formula	space group	case	theory	remark	result
wurtzite GaN	P63mc	As on N's site next to interstitial F, charge -1	r2SCAN meta-GGA	-	Bader charge of Ga (one atom 0.2 Å from the defect's centre) 1.52 e; Bader charge of N (one atom 2.0 Å from the defect's centre) -1.59 e; Bader charge of N (mean over 2 atoms 2.1 Å from the defect's centre) -1.62 e; Bader charge of Ga (one atom 3.1 Å from the defect's centre) 1.61 e; Bader charge of Ga (mean over 2 atoms 3.2 Å from the defect's centre) 1.68 e; Bader charge of Ga (mean over 3 atoms 3.5 Å from the defect's centre) 1.41 e
monoclinic gallium(III) oxide	-	C-vacancy pair (C_O–V_O), O site (3 × Ga, 1.84–1.94 Å) + O site (4 × Ga, 1.87–2.07 Å), q = -2	r2SCAN meta-GGA	-	Bader charge of Ga (one atom 1.5 Å from the defect's centre) 1.65 e; Bader charge of Ga (one atom 2.2 Å from the defect's centre) 1.33 e; Bader charge of Ga (one atom 2.3 Å from the defect's centre) 1.67 e; Bader charge of Ga (one atom 2.5 Å from the defect's centre) 1.80 e; Bader charge of O (mean over 2 atoms 2.5 Å from the defect's centre) -1.31 e; Bader charge of O (one atom 2.6 Å from the defect's centre) -1.32 e
a-InGaZnO4 functionalized with OH at 6.9 groups/nm²	-	surface Ga atom (bonded to 3 O, and to Br of the adsorbate; 1.1 Å below the adsorbate-free surface's top heavy atom) beside reacted HBr (split into Br (on Ga) and H (on O)), adsorbed at an areal density of 0.86/nm²	r2SCAN on r2SCAN+rVV10 geometries	one small patch, and a learned potential made the glass; the surface is metastable, as it has a lower form; other products may be lower	Bader charge of Ga (ground state) 1.78 e; Bader charge of Ga (with the core hole, counting its charge) 2.12 e